Calculated properties

Crystal & Symmetry & Method & Result \\
\hline
Y6PdSe2S3 & C2/m & r2SCAN & stiffness coefficient c$_{11}$ 175 GPa; stiffness coefficient c$_{12}$ 33.9 GPa; stiffness coefficient c$_{13}$ 38.3 GPa; stiffness coefficient c$_{22}$ 144 GPa; stiffness coefficient c$_{23}$ 81.3 GPa; stiffness coefficient c$_{33}$ 134 GPa \\
Mg$_2$ZnIn$_3$ & Cm & r2SCAN & stiffness coefficient c$_{11}$ 56.6 GPa; stiffness coefficient c$_{12}$ 30.8 GPa; stiffness coefficient c$_{13}$ 40.4 GPa; stiffness coefficient c$_{22}$ 86.9 GPa; stiffness coefficient c$_{23}$ 31.5 GPa; stiffness coefficient c$_{33}$ 60.3 GPa \\
Ba$_2$RuIrGa$_6$ & Fm-3m & r2SCAN & stiffness coefficient c$_{11}$ 208 GPa; stiffness coefficient c$_{12}$ 22.1 GPa; stiffness coefficient c$_{44}$ 29.4 GPa \\
ZrCu$_4$Au & F-43m & r2SCAN & stiffness coefficient c$_{11}$ 256 GPa; stiffness coefficient c$_{12}$ 123 GPa; stiffness coefficient c$_{44}$ 79.9 GPa \\
Cr$_2$RuC & R3m & r2SCAN & stiffness coefficient c$_{11}$ 452 GPa; stiffness coefficient c$_{12}$ 117 GPa; stiffness coefficient c$_{13}$ 115 GPa; stiffness coefficient c$_{33}$ 433 GPa; stiffness coefficient c$_{44}$ 109 GPa; stiffness coefficient c$_{14}$ -8.0 GPa \\
TaMn$_2$B$_4$ & Immm & r2SCAN & stiffness coefficient c$_{11}$ 609 GPa; stiffness coefficient c$_{12}$ 151 GPa; stiffness coefficient c$_{13}$ 94.9 GPa; stiffness coefficient c$_{22}$ 468 GPa; stiffness coefficient c$_{23}$ 116 GPa; stiffness coefficient c$_{33}$ 570 GPa \\
MgTi$_2$Mo & P4/mmm & r2SCAN & stiffness coefficient c$_{11}$ 210 GPa; stiffness coefficient c$_{12}$ 81.1 GPa; stiffness coefficient c$_{13}$ 65.3 GPa; stiffness coefficient c$_{33}$ 103 GPa; stiffness coefficient c$_{44}$ 26.8 GPa; stiffness coefficient c$_{66}$ 42.6 GPa \\
bct triiron boride & - & r2SCAN & stiffness coefficient c$_{11}$ 276 GPa; stiffness coefficient c$_{12}$ 178 GPa; stiffness coefficient c$_{13}$ 113 GPa; stiffness coefficient c$_{33}$ 352 GPa; stiffness coefficient c$_{44}$ 102 GPa; stiffness coefficient c$_{66}$ 136 GPa \\
La4PdAl12 & Im-3m & r2SCAN & stiffness coefficient c$_{11}$ 147 GPa; stiffness coefficient c$_{12}$ 39.9 GPa; stiffness coefficient c$_{44}$ 62.9 GPa \\
molybdenum(V) fluoride & C2/m & r²SCAN+U+rVV10 & stiffness coefficient c$_{44}$ 13.4 GPa; stiffness coefficient c$_{55}$ 11.6 GPa; stiffness coefficient c$_{66}$ 17.9 GPa; stiffness coefficient c$_{15}$ -3.2 GPa; stiffness coefficient c$_{25}$ 1.1 GPa; stiffness coefficient c$_{35}$ -6.1 GPa \\
Mg$_5$Au$_4$Bi & P4/mmm & r2SCAN & stiffness coefficient c$_{11}$ 96.2 GPa; stiffness coefficient c$_{12}$ 68.0 GPa; stiffness coefficient c$_{13}$ 63.3 GPa; stiffness coefficient c$_{33}$ 86.1 GPa; stiffness coefficient c$_{44}$ 6.3 GPa; stiffness coefficient c$_{66}$ 41.5 GPa \\
Li2VCl4 & Cmmm & r²SCAN+U & stiffness coefficient c$_{44}$ 18.7 GPa; stiffness coefficient c$_{55}$ 13.3 GPa; stiffness coefficient c$_{66}$ 17.4 GPa \\
C$_{24}$H$_{20}$Br$_2$N$_2$O$_4$ & P-1 & r²SCAN+rVV10 & stiffness coefficient c$_{45}$ 1.8 GPa; stiffness coefficient c$_{46}$ 4.0 GPa; stiffness coefficient c$_{56}$ -0.1 GPa \\
FeIr$_5$Al$_6$ & Cmmm & r2SCAN & stiffness coefficient c$_{11}$ 439 GPa; stiffness coefficient c$_{12}$ 142 GPa; stiffness coefficient c$_{13}$ 149 GPa; stiffness coefficient c$_{22}$ 440 GPa; stiffness coefficient c$_{23}$ 148 GPa; stiffness coefficient c$_{33}$ 435 GPa \\
EuHo$_2$S$_4$ & Pnma & r2SCAN & stiffness coefficient c$_{11}$ 87.1 GPa; stiffness coefficient c$_{12}$ 35.6 GPa; stiffness coefficient c$_{13}$ 36.6 GPa; stiffness coefficient c$_{22}$ 137 GPa; stiffness coefficient c$_{23}$ 45.6 GPa; stiffness coefficient c$_{33}$ 128 GPa \\
Sr$_3$PtGa$_3$ & C2/m & r2SCAN & stiffness coefficient c$_{11}$ 56.1 GPa; stiffness coefficient c$_{12}$ 27.5 GPa; stiffness coefficient c$_{13}$ 27.4 GPa; stiffness coefficient c$_{22}$ 59.5 GPa; stiffness coefficient c$_{23}$ 41.3 GPa; stiffness coefficient c$_{33}$ 74.7 GPa \\